Simulation summary

PBE run on Si2CO2, gallium-on-silicon substitution in a sheet, 1-in-8 replacement (remark: doubtful) finished: M_tot per cell = 0.218 μB, highest spin magnetic moment among all atomic sites = 0.016 μB